With vdW-DF-cx, we obtain for Na2LiSb (space group F-43m, no. 216) a mean electron effective mass of 0.27 electron masses. Calculations on CaAlLaGa (space group F-43m, no. 216) with PBEsol yield an elastic constant C44 of 48.99 GPa, a Drude plasma energy (mean over directions) of 4.411 eV, a resistivity times mean free path, ρλ (mean over directions) of 13.02 10⁻¹⁶ Ω m², a Poisson's ratio (Hill average) of 0.233, a longitudinal speed of sound in a polycrystal of 4.457 km/s and a transverse speed of sound in a polycrystal of 2.629 km/s. With LDA, we obtain for chalcopyrite magnesium germanium phosphide a volume of 21 Å³ per atom. With HISS, we obtain for L12 NbRu3 (space group Pm-3m) (+2% uniaxial strain along [001]) (remark: without LO-TO splitting) a highest zone-center phonon frequency of 213 cm⁻¹. Calculations on ordered Sc0.25Ga0.25Al0.5N (space group Pmm2, no. 25) with LDA yield a computed band gap of 2.6 eV. Calculations on Sc4GaAlN6 (space group Amm2, no. 38) with PBEsol yield a formation energy of -1.5 eV per atom. Calculations on ordered Sr0.5Ca0.5B2C2 (space group I422, no. 97) with r2SCAN yield a volume of 11 Å³ per atom. With PBEsol, we obtain for NaSr2InI4Br2 (space group P1, no. 1) a volume of 41 Å³ per atom. Calculations on HfCl2IBr (space group Pc, no. 7) with HSE06+D3 yield a mean distance from Br to its nearest neighbour of 2.452 Å and a mean distance from I to its nearest neighbour of 2.672 Å. Calculations on ordered Mg0.5Zn0.5Sr (space group P4/mmm, no. 123) with r2SCAN yield a resistivity times mean free path, ρλ (in the basal plane) of 16.18 10⁻¹⁶ Ω m² and a resistivity times mean free path, ρλ (along c) of 16.30 10⁻¹⁶ Ω m². Calculations on MgNiP (space group P-6m2, no. 187) with HSE06 yield a formation energy of -0.6 eV per atom. Calculations on Gd3RbTl2S6 (space group C2/m, no. 12) with LDA yield a net magnetic moment of 1.8 μB per atom.